Computed values

| formula | space group | method | remark | result |
|---|---|---|---|---|
| KTlSe | P2$_1$3, No. 198 | DFT (r2SCAN) | - | formation energy -0.8 eV/atom |
| ThHS | P4/nmm | DFT-PBEsol | - | density 9.22 g/cm³; states at Fermi level 0.54 per eV per atom |
| ZnAl2Se4 | Fd-3m | a calculation of effective masses (r²SCAN on HSE06's structure, without spin-orbit coupling) | - | mean hole mass 0.56 mₑ; density-of-states mass of the electrons 0.48 mₑ; electron mass in the lightest direction 0.36 mₑ; electron mass in the heaviest direction 0.36 mₑ; electrons' distance to the next band at their edge 0.03 eV; density-of-states mass of the holes 4.45 mₑ |
| baddeleyite (ZrO$_2$) | - | derived from perturbation theory for the dielectric response (r²SCAN) | - | largest principal refractive index 2.24; largest principal Born charge of Zr 5.79 e |
| MoNi2B | Pnma | DFT (r2SCAN) | the magnetic order is undecided | net magnetic moment 0.1 μB/atom |
| RbBO$_2$ | R$\bar{3}$m, No. 166 | DFT (r2SCAN) | - | static dielectric constant 4 |
| NaNbO2(OH)2 | Pnc2 | DFT (r2SCAN) | - | net magnetic moment 0.0 μB/atom |
| Hg$_3$GeSeS$_4$ | P1, No. 1 | hybrid DFT (HSE06) | - | calculated least direct gap 1.75 eV |
| Cd(SeCN)$_2$ | P2$_1$/c, No. 14 | an optimally tuned hybrid (PBE-based, with a spin-orbit correction) | - | calculated excess of the least direct gap over the band gap, by the optimally tuned hybrid 0.03 eV |
| Li$_2$CuAlAs$_2$ | Ibam, No. 72 | r²SCAN, of the electrons alone, at long wavelengths | - | birefringence 0.598; refractive index 3.140 |
| Nb$_2$BN | Cmcm, No. 63 | PBEsol, Reuss's bound at 300 K | - | Reuss bulk modulus at 300 K by PBEsol 294 GPa |
| YCuSb2 | P4/nmm | r²SCAN+rVV10 | - | density 7.30 g/cm³; energy above competing phases -6 meV/atom; cohesive energy 4.23 eV/atom; states at Fermi level 0.30 per eV per atom |